[HSE06] HfZrO4 (space group Pc), Pt replacing Hf, polar orthorhombic phase, Hf and Zr in alternate (001) planes, charge -3, spin 1/2, about C1 symmetry, nucleus: Pt with 3 O at 2.00 to 2.26 Å, 1 Zr at 2.77 Å and 1 Hf at 2.94 Å, part of the defect and with the most spin (remark: transition-metal guests' couplings missed their lab check; this charge is never the stable one; much of the isotropic part may be the PAW potential's error; the orbital term is left out, and may be large): ¹⁹⁵Pt hyperfine A-tensor eigenvalue closest to zero = 2883 MHz, ¹⁹⁵Pt hyperfine A-tensor eigenvalue of intermediate magnitude = 3448 MHz, ¹⁹⁵Pt principal hyperfine coupling constant (largest in magnitude) = 3606 MHz, core contribution to the ¹⁹⁵Pt Fermi-contact term (A1c) = -1153 MHz